{"compound": "(101) surface of α-cristobalite SiO2 with a single-silanol density of 4.9 nm⁻²", "system": "etch step (*O)SiF3 + H2O(g) + H2O(g) → *OH + H2O(g) + SiF3(OH)(g) (H2O breaking the last Si-O back bond, with a second H2O as the proton's relay; once the site has reacted with 2 HF), 1.63 nm² slab model", "method": "r2SCAN+rVV10", "remark": "the saddle covers only a later part of the step", "zero-point contribution to the activation barrier measured from the adsorbed reactant [eV]": -0.07, "transition-state ZPVE relative to that of the separated reactants [eV]": 0.18}
{"compound": "(110) surface of ZnF2", "system": "ligand transfer F* + GeCl4 → Cl* + GeFCl3, which hands Cl to a top Zn atom (originally bonded to 5 F), A = 1.65 nm² per surface cell", "method": "r2SCAN+rVV10", "zero-point energy contribution to the activation energy from the adsorbed state [eV]": -0.01, "difference in zero-point vibrational energy between the transition state and the separated reactants [eV]": 0.01, "zero-point correction to the adsorption energy before reaction [eV]": 0.02, "ZPE correction to the reaction energy (separated reactants → separated products) [eV]": 0.00}
{"compound": "otherwise Cl-covered Ge(001)-2×1", "system": "reaction F* + H* → HF(g) (recombinative desorption) at the two atoms of one dimer (Ge-F and Ge-H), 2.56 nm² cell", "method": "r2SCAN+rVV10", "E_ZPE(TS) − E_ZPE(initial state) [eV]": -0.08, "ZPE contribution to the reaction energy, taken to the separated products [eV]": -0.01}
{"compound": "InN(0001) with H background coverage around the reaction site", "system": "reaction CH3* + H* → CH2* + H2(g) (elimination from an adsorbed fragment; the group's H leaves with the other site's H) at two neighbouring top atoms (In-CH3 and In-H), θ(H) = 3/4, in-plane cell area 1.30 nm²", "method": "r2SCAN+rVV10", "E_ZPE(TS) − E_ZPE(initial state) [eV]": -0.09, "ZPE contribution to the reaction energy, taken to the separated products [eV]": -0.19}
{"compound": "otherwise H-covered Si(001)-2×1 with rebonded SB steps", "system": "reaction SbH3(g) → SbH2* + H* (dissociative adsorption) at the two atoms of the upper terrace's last dimer (bare Si and bare Si), 4.73 nm² cell", "method": "r2SCAN+rVV10", "ZPE contribution to the surface reaction barrier Ea, referenced to the adsorbed reactant [eV]": -0.03, "change in the transition-state energy on including ZPE, versus separated reactants [eV]": -0.01, "zero-point energy correction to the adsorption energy before reaction [eV]": 0.02, "zero-point energy correction to the reaction energy from the separated reactants to the product [eV]": 0.08}
{"compound": "clean GaAs(110)", "system": "reaction Sb(CH3)3(g) → Sb(CH3)2* + CH3* (dissociative adsorption; Sb(CH3)2 goes to the As atom and CH3 to the Ga atom) at two bonded surface atoms (bare Ga and bare As), 1.35 nm² cell", "method": "r2SCAN+rVV10", "ZPE contribution to the surface reaction barrier Ea, referenced to the adsorbed reactant [eV]": -0.06, "change in the transition-state energy on including ZPE, versus separated reactants [eV]": 0.00, "zero-point energy correction to the adsorption energy before reaction [eV]": 0.06, "zero-point energy correction to the reaction energy from the separated reactants to the product [eV]": 0.03}
{"compound": "hydroxylated monoclinic HfO2(-111), with 2.3 terminal OH, 2.3 bridging OH and 2.3 H2O per nm²", "system": "reaction O-H* + ZrCp(NMe2)3 → O-Zr(C5H5)(NMe2)2* + HNMe2 (first ligand exchange), 1.31 nm² cell", "method": "r2SCAN+rVV10", "ZPE contribution to the surface reaction barrier Ea, referenced to the adsorbed reactant [eV]": -0.03, "change in the transition-state energy on including ZPE, versus separated reactants [eV]": -0.01, "zero-point energy correction to the adsorption energy before reaction [eV]": 0.02, "ZPE correction to the reaction energy, separated reactants → separated products [eV]": 0.01}
{"compound": "chlorinated α-Al2O3(0001) surface: 5.1 terminal Cl per nm², 5.1 bridging OH per nm²", "system": "reaction O-H* + SiH2Cl2 → O-SiH2Cl* + HCl (first ligand exchange), lateral cell size 1.37 nm²", "method": "r2SCAN+rVV10", "zero-point vibrational energy (ZPVE) correction to the barrier from the adsorbed state [eV]": -0.02, "vibrational zero-point contribution to the saddle-point energy relative to the reactants at infinite separation [eV]": 0.01, "zero-point energy correction to the adsorption energy before reaction [eV]": 0.02, "ZPE correction to the reaction energy from separated reactants to separated products [eV]": -0.10}
{"compound": "bare Ir(111)", "system": "reaction O2 → O* + O* (dissociative adsorption), 1.02 nm² cell", "method": "r2SCAN+rVV10", "ZPE contribution to the surface reaction barrier Ea, referenced to the adsorbed reactant [eV]": -0.04, "change in the transition-state energy on including ZPE, versus separated reactants [eV]": 0.01, "zero-point energy correction to the adsorption energy before reaction [eV]": 0.05, "zero-point energy correction to the reaction energy from the separated reactants to the product [eV]": 0.03}
{"compound": "α-AlF3(01-12) carrying one AlF3 adspecies", "system": "ligand transfer F* + Al(CH3)3 → CH3* + AlF(CH3)2, which hands CH3 to the added Al atom (originally bonded to 5 F; already with 2 CH3 in place of as many F), A = 1.92 nm² per surface cell", "method": "r2SCAN+rVV10", "remark": "other bonds change too; the saddle may be that of another motion", "zero-point energy contribution to the activation energy from the adsorbed state [eV]": -0.01, "difference in zero-point vibrational energy between the transition state and the separated reactants [eV]": 0.00}
{"compound": "hydrogen-terminated Si(001)-2×1 surface", "system": "reaction GaCH3(g) + H* → GaH(CH3)* (insertion in a surface bond) at a surface Ge atom next to Ge, lateral cell size 2.36 nm²", "method": "r2SCAN+rVV10", "zero-point vibrational energy (ZPVE) correction to the barrier from the adsorbed state [eV]": -0.02, "vibrational zero-point contribution to the saddle-point energy relative to the reactants at infinite separation [eV]": 0.02, "zero-point energy correction to the adsorption energy before reaction [eV]": 0.04, "zero-point correction to the reaction energy from the separated reactants to the product [eV]": 0.06}
{"compound": "amorphous InGaZnO4 surface bearing 6.9 OH groups per nm²", "system": "reaction O-H* + O-Ta(NtBu)(NEt2)2* → (O)2Ta(NtBu)(NEt2)* + HNEt2 (later ligand exchange; following O-H* + Ta(NtBu)(NEt2)3 → O-Ta(NtBu)(NEt2)2* + HNEt2; the grafted Ta is bonded to two O of the surface), lateral cell area of 1.16 nm²", "method": "r2SCAN+rVV10", "remark": "one patch of a glass that a learned potential made", "E_ZPE(TS) − E_ZPE(initial state) [eV]": -0.09, "ZPE contribution to the reaction energy, taken to the separated products [eV]": 0.02}